First-principles data

Crystal  System  Method  Remark  Result
hydrogen loss from adsorbed CH3CN (CH3CN* → CH2CN* + H*) on the Ni/Si-terminated NiSi(010) slab with bulk axes b < a < c  -  harmonic transition-state theory on r2SCAN+rVV10//rev-vdW-DF2  the same calculation in rev-vdW-DF2 missed its lab check on barriers  log10 of the forward rate constant in s⁻¹ (200 °C) 0.8; log10 of the forward rate constant in s⁻¹ (300 °C) 2.7; log10 of the forward rate constant in s⁻¹ (400 °C) 4.1; log10 of the backward rate constant in s⁻¹ (300 °C, per site at unit coverages) 3.2; log10 of the reaction probability per collision from the gas (300 °C) 0.0
Fd-3m diamond containing 2.8×10²¹ cm⁻³ of substitutional Te (1.56% of all C sites)  neutral dopants in a periodic supercell, lattice constants fixed at the undoped r2SCAN values, 3m site symmetry, without SOC  TASK on r2SCAN geometries  not checked against measurements  theoretical band gap of the undoped host 4.302 eV